Simulation summary

Formula; Space group; Case; Method; Remark; Result
o-HfO2; Pca21; F_O–Si_Hf pair, minimum-energy configuration at every charge state; r2SCAN; not checked against measurements; "relaxation volume of the defect with charge -1, electron chemical potential at the VBM 9.3 Å^3; relaxation volume ΔV_rel of the -1 charge state, Fermi energy at the conduction band edge 7.6 Å^3; strain derivative of the defect formation energy, dE_f/dε, for biaxial tension in the (001) plane, q = -1, E_F at the VBM -159 meV/%; dE^f/dε under [100] uniaxial tension, charge state -1, E_F = E_V -33 meV/%"
4H-SiC; P63mc; B_i, minimum-energy configuration at every charge state; DD-r2SCAN; not checked against measurements; "relaxation volume of the defect with charge +2, electron chemical potential at the VBM 2.7 Å^3; relaxation volume ΔV_rel of the +2 charge state, Fermi energy at the conduction band edge 3.7 Å^3; strain derivative of the defect formation energy, dE_f/dε, for biaxial tension in the (001) plane, q = +2, E_F at the VBM -57 meV/%; dE^f/dε under [100] uniaxial tension, charge state +2, E_F = E_V -23 meV/%"
diamond cubic Si; Fd-3m; N_Si–V_Si pair, in the lowest-energy configuration along its migration path; r2SCAN; this method missed its lab check; "relaxation volume of the defect with charge -1, electron chemical potential at the VBM -32.0 Å^3; relaxation volume ΔV_rel of the -1 charge state, Fermi energy at the conduction band edge -29.2 Å^3"